Calculated properties

At the r2SCAN level, Rb2PaF6 [P42/mnm] shows a nearest neighbours (Pa–F) of 2.20 Å and a nearest neighbours (Rb–F) of 2.75 Å. At the r2SCAN level, La2Rh3IrP4 [P-4m2] shows a nearest neighbours (Rh–P) of 2.35 Å, a nearest neighbours (Ir–P) of 2.48 Å and a nearest neighbours (La–P) of 3.13 Å. At the r2SCAN level, Sc5In [Cm] shows a nearest neighbours (Sc–Sc) of 3.12 Å and a nearest neighbours (Sc–In) of 3.13 Å. At the r2SCAN+rVV10 level, C16H24CoN2O14S2 [P-1] shows a nearest neighbours (H–O) of 0.98 Å, a nearest neighbours (H–C) of 1.08 Å, a nearest neighbours (N–O) of 1.23 Å, a nearest neighbours (C–O) of 1.25 Å, a nearest neighbours (C–C) of 1.38 Å and a nearest neighbours (C–S) of 1.74 Å. At the r2SCAN+rVV10 level, C14H18Br2N2Pd [P-1] shows a nearest neighbours (H–C) of 1.08 Å, a nearest neighbours (N–C) of 1.35 Å, a nearest neighbours (N–Pd) of 2.04 Å and a nearest neighbours (Pd–Br) of 2.47 Å. According to r2SCAN, CoRuZnGa [I-4m2] has a nearest neighbours (Co–Ga) of 2.58 Å, a nearest neighbours (Co–Zn) of 2.58 Å and a nearest neighbours (Ru–Zn) of 2.58 Å. According to r2SCAN, La5RuIr2 [Cm] has a nearest neighbours (La–Ru) of 2.46 Å and a nearest neighbours (La–Ir) of 2.79 Å. At the r2SCAN level, dizirconium silicide [P-62m] shows a nearest neighbours (Zr–Si) of 2.67 Å. According to r2SCAN, K3Rh2IrSe6 [C2/m] has a nearest neighbours (Ir–Se) of 2.53 Å, a nearest neighbours (Rh–Se) of 2.54 Å and a nearest neighbours (K–Se) of 3.23 Å. According to r2SCAN, Ni2ZrIn [Pmma] has a nearest neighbours (Ni–Ni) of 2.44 Å, a nearest neighbours (Ni–Zr) of 2.53 Å and a nearest neighbours (Ni–In) of 2.58 Å. At the r2SCAN level, Au3InGe [P21/m] shows a nearest neighbours (Au–Ge) of 2.54 Å and a nearest neighbours (Au–In) of 2.88 Å. At the r2SCAN+rVV10 level, Ba3Al2P4 [C2/c] shows a nearest neighbours (Al–P) of 2.40 Å and a nearest neighbours (Ba–P) of 3.16 Å. At the r2SCAN+rVV10 level, Ba6SbAs2I3 [C2/m] shows a nearest neighbours (Ba–As) of 3.26 Å, a nearest neighbours (Ba–Sb) of 3.39 Å and a nearest neighbours (Ba–I) of 3.62 Å. According to r2SCAN, YIr6Ge4 [P-6m2] has a nearest neighbours (Ir–Ge) of 2.44 Å and a nearest neighbours (Y–Ge) of 3.09 Å. At the r2SCAN level, V4NiRh4 [I4/mmm] shows a nearest neighbours (V–Rh) of 2.58 Å and a nearest neighbours (Ni–Rh) of 2.60 Å. At the r2SCAN level, CaY4Se5 [R-3m] shows a nearest neighbours (Y–Se) of 2.84 Å and a nearest neighbours (Ca–Se) of 2.93 Å. According to r2SCAN, Ta5GaSi2 [I4/mcm] has a nearest neighbours (Si–Si) of 2.41 Å, a nearest neighbours (Ta–Si) of 2.58 Å and a nearest neighbours (Ta–Ga) of 2.74 Å. At the r2SCAN level, TiNiP [P-62m] shows a nearest neighbours (Ni–P) of 2.27 Å and a nearest neighbours (Ti–P) of 2.45 Å. At the r2SCAN level, Na2UPuS4 [P2/m] shows a nearest neighbours (U–S) of 2.81 Å, a nearest neighbours (Pu–S) of 2.82 Å and a nearest neighbours (Na–S) of 2.94 Å. At the r2SCAN level, NiPtSi [Pnma] shows a nearest neighbours (Ni–Si) of 2.29 Å and a nearest neighbours (Pt–Si) of 2.36 Å. According to r2SCAN, BaCuV2O7 [Pnma] has a nearest neighbours (V–O) of 1.61 Å, a nearest neighbours (Cu–O) of 1.94 Å and a nearest neighbours (Ba–O) of 2.77 Å. According to r2SCAN, Fe4Sb12Te [Im-3] has a nearest neighbours (Fe–Sb) of 2.61 Å and a nearest neighbours (Sb–Te) of 3.46 Å. At the r2SCAN level, MoCo4Pt [F-43m] shows a nearest neighbours (Co–Co) of 2.34 Å, a nearest neighbours (Co–Pt) of 2.76 Å and a nearest neighbours (Mo–Co) of 2.76 Å. According to r2SCAN, Pd3AuIn [Cmcm] has a nearest neighbours (Pd–In) of 2.75 Å, a nearest neighbours (Pd–Au) of 2.77 Å and a nearest neighbours (Pd–Pd) of 2.77 Å.